Computed values

Crystal; Symmetry; Method; Computed band gap [eV]
Sn2CuCo; No. 164; TM; 0.0